## La₃Co₂In₄ (P3, No. 143)
HSE06 hybrid DFT results
electronic density of states near the Fermi level (within about 0.4 eV): 0.560 states/eV per atom

## rock-salt InP (Fm-3m), Cl substituting for P, 1 in 16
HSEsol results
electronic density of states near the Fermi level (within about 0.4 eV): 0.297 states/eV per atom

## Zr4IrPt7Ag4 (C2/m), close pair
optB88-vdW results
remark: doubtful: it includes the strain energy of another functional's geometry
binding energy Eb of the defect pair (negative for attraction): -0.012 eV

## Sc₂Te₃ (scandium sesquitelluride) (P2₁/m, No. 11)
HSE06 hybrid DFT results
a: 7.256 angstrom
unit cell dimension b: 4.129 angstrom
c-axis length: 10.43 angstrom
ρ: 5.157 g cm⁻³
average distance from each atom to its closest neighbor: 2.876 angstrom
angle β between the conventional lattice vectors a and c: 103.1 deg
observed: Sc2Te3 (hexagonal): density = 5.29 g/cm³ (298 K)

## Al2PN (Cm)
r2SCAN meta-GGA results
minimum atomic pair distance r_min: 1.885 angstrom

## CsLaTe₂ (R3̄m, No. 166), P_Te center, 1 in 14
r2SCAN meta-GGA results
a: 4.735 angstrom
c-axis length: 26.75 angstrom
average distance from the dopant site to its 3 nearest neighbors: 2.911 angstrom
per-atom volume change ΔV/V0: -1.472 %

## CaPd₄Ga₂Al (R3̄m, No. 166), v_Ga× center, 32-atom cell, from the pure elements
DFT (PBEsol) results
remark: doubtful
E_f: 2.22 eV

## Mo3Co3Al2 (R32), In substituting for Al, 1 in 8
r2SCAN meta-GGA results
ΔE_sub: 1.18 eV

## chalcopyrite zinc germanium dinitride, (110) face, 6.4 Å film
HSE06 hybrid DFT results
calculated band gap Eg: 2.68 eV
observed: ZnGeN2 (Pna21): band gap = 3.4 eV (vapor-liquid-solid grown, photoluminescence)

## Ta3MnIr4 (Cmmm)
PBEsol+DMFT results
largest long-lived d-shell local moment in the paramagnetic state: 1.714 μ_B
maximum instantaneous local moment of a d shell: 2.547 μ_B
quasiparticle mass renormalisation: 2.529

## TiRu2Pt2Al3 (P4mm), (110) surface, 8.7 Å film
r2SCAN meta-GGA results
work function φ: 4.67 eV

## VRh₂Ga (I4/mmm, No. 139)
HSE06 hybrid DFT results
remark: doubtful: it includes the strain energy of another functional's geometry
E_form: -0.83 eV/atom